| compound | system | method | remark | result |
|---|---|---|---|---|
| amorphous Ga-Zn oxide (Ga:Zn = 2:1) | O atom (bonded to 2 Ga and 1 Zn; 3.17 Å from the defect) at an O vacancy (charge +2; the missing O was bonded to 3 Ga; nearest metals Ga at 2.0 Å, Ga at 2.5 Å, Ga at 3.1 Å, Ga at 3.5 Å and Ga at 3.5 Å) | HSE06 on r2SCAN geometries | such values missed their lab check; a learned potential made the glass | ¹⁷O quadrupolar coupling constant C_Q 5.44 MHz |
| gaseous GaMe2(OEt) | name: ethoxodimethylgallium | binary-encounter-Bethe (BEB) theory on Hartree-Fock orbitals with an ωB97M-V threshold | not checked against measurements | σ_ion (total, electron impact, 10 eV) 0.0412 Å² |
| transition state of the gas-phase reaction Ru(C2H5)Cp(CO)2 + Si(OH)(NH2)3 → Ru(OSi(NH2)3)Cp(CO)2 + C2H6 | singlet path; second reactant: a molecular model of a silanol on nitride; surface modeled: silicon nitride | ωB97X-D3(BJ) | another of the model's groups binds in the highest saddle, which may lie too low | imaginary frequency magnitude 1424 cm^-1; Ru–N bond length (additional bond between the reactants) 2.17 angstrom; bond order (Mayer) of the additional Ru···N bonding interaction between the reactants 0.42; bond order (Mayer) of the additional Ru···H bonding interaction between the reactants 0.15; Hirshfeld charge of the first reactant fragment 0.00 e |
| the aqueous cleavage of the Ge-O bond of Ge(GeH3)3-OH (a cluster model of germanium) by F⁻ | 3 further explicit waters, etchant at 1 mol/L, associative path | ωB97M-V/SMD//B3LYP-D4 | this method missed its lab check | product-complex free energy at 25 °C, referenced to the free reactants 77.3 kJ/mol |
| S vacancy with 2 H atoms added near the interface between amorphous SiO₂ and monolayer MoS₂ | within 1L MoS₂, 1.5 Å away from interface no. 1 | HSE06+D3(BJ) | one site in one model; this method missed its lab check | Et − EV (+2/+1, ML MoS₂) 0.38 eV; Et − EV (+1/0, ML MoS₂) 0.74 eV; Et − EV (0/-1, ML MoS₂) 1.43 eV |
| tin solute at the Σ3[11̄0](111) symmetrical tilt grain boundary in body-centered cubic tungsten | ground-state solute position, one solute per 0.70 nm² of boundary | r²SCAN | - | nearest W neighbor distance of the Sn solute 2.92 angstrom; Bader charge of solute Sn 0.01 e; Voronoi volume of the Sn solute 19.8 Å^3 |
| β-ZrF4(100) with one added ZrF4 unit | ligand transfer F* + HBr → Br* + HF, which hands Br to the added Zr atom (originally bonded to 6 F), 1.54 nm² cell | r2SCAN+rVV10 | - | r(Br-Zr) at the TS, bond formed 2.83 angstrom; r(H-F) at the TS, bond formed 1.31 angstrom; interatomic H-Br distance in the activated complex (bond cleaved by the reaction) 1.58 angstrom; interatomic F-Zr distance in the activated complex (bond cleaved by the reaction) 2.05 angstrom; lower bound for the TS imaginary mode (magnitude) 367 cm^-1 |
| an extra N atom in amorphous Ti37Al27C36 | in one cell, at the highest saddle of the easiest endless path, with nearby atoms Al 1.81, Al 1.85, Al 1.93, Ti 2.41 Å away, without zero-point energy | r²SCAN | not checked against measurements; a most stable site has a host atom moved to another place, and a lower one may have been missed; for H in metallic glasses such barriers are mostly above the measured ones; a learned potential made the glass | Ea,diff 1.60 eV |